Calculated properties

| compound | system | theory | remark | result |
|---|---|---|---|---|
| hydroxylated ($\bar{1}$11) surface of monoclinic HfO$_2$ with 2.3 terminal OH/nm² and 2.3 bridging OH/nm² | band of the Hf-O stretch of OH bonded to two Hf (mixed with the bend of OH bonded to two Hf; the higher in wavenumber of 2 such; one mode per cell) at the reacting site before the step O-H* + O-Hf(OH)3* → (O)2Hf(OH)2* + H2O (earlier: HfCl4 binds at O-H and loses Cl as HCl, then H2O replaces the grafted group's Cl with OH, releasing HCl (three times)), 1.3 nm² cell | rev-vdW-DF2 | - | average bond length for the stretching mode 2.089 Å |
| Ta-O cleavage by aqueous acetic acid in a TaO(OH)$_2$-OTaO(OH)$_2$ cluster representing Ta$_2$O$_5$ | 3 further explicit waters, etchant at 1 mol/L, a path on which the metal first binds the new group | LC-ωPBE-D3(BJ)/SMD//B3LYP-D4 | this method missed its lab check; includes the metal's uptake of water; the metal may hold too few waters; forms with a further bridge, which can be much lower, were left out | complexation free energy at 25 °C (reactant complex minus separated reactants) -76.2 kJ mol⁻¹; Gibbs free energy of the third intermediate (bond intact, new non-water ligand on the metal) relative to the separated reactants at 25 °C -57.7 kJ mol⁻¹ |